First-principles data

H adatom on Mo(110), 10.7 H/nm² adlayer (6 per cell), weakest-bound atom in its most stable position, in the presence of the other adatoms
functional: rev-vdW-DF2
Δr_max of the host atoms (due to all H in the cell): 0.08 Å
energy cost of the host-lattice distortion caused by all H atoms in the cell together: 0.12 eV

YCoIn₅ (P4/mmm), r2SCAN lattice parameters and atomic positions
functional: r²SCAN+SOC
resistivity–mean free path product for transport along a, constant-λ approximation: 16.8 ×10⁻¹⁶ Ω m²
ρ₀λ product along c (constant mean free path approximation): 29.1 ×10⁻¹⁶ Ω m²
ρλ product (constant mean free path, from the direction-averaged conductivity): 19.5 ×10⁻¹⁶ Ω m²